First-principles data

NbNO (#109) | DFT (PBEsol) | energy relative to the P21/c phase: 114.6 meV atom⁻¹